DFT-PBEsol gives a neutral vacant Ir site in SrIr2In9 (P6/mmm) (36-atom cell) a density of states within about 0.4 eV of the Fermi energy of 0.354 states/eV per atom.